Computed values

Within DFT-r2SCAN, the (241) face of Nb15MoB16 [No. 35] is found to have a surface energy of 3.10 J/m².

The (100) face of SrLu2O4 [No. 62] was studied in DFT-r2SCAN, where its surface energy equals 1.25 J/m².

Within DFT-r2SCAN, the (10-10) surface of GaZr4N3 [P63/mmc] is found to have a surface energy of 1.74 J/m².

Within DFT-r2SCAN, the (01-18) face of Sc4N3 [No. 166] is found to have a surface energy of 1.36 J/m².

Within r²SCAN+rVV10, the (103) face of Ag2CuSbSe4 [No. 121] (remark: perhaps lowered by a distortion) is found to have a surface energy of 0.45 J/m².

Within DFT-r2SCAN, the (010) face of Sc5Rh2Ga4 [No. 55] is found to have a surface energy of 1.50 J/m².

The (101) surface of Tl24Hg7SnBr40 [I-4m2] was studied in DFT-r2SCAN, where its surface energy equals 0.10 J/m².

Within DFT-r2SCAN, the (0001) face of NiSn(BO3)2 [No. 148] is found to have a surface energy of 1.13 J/m².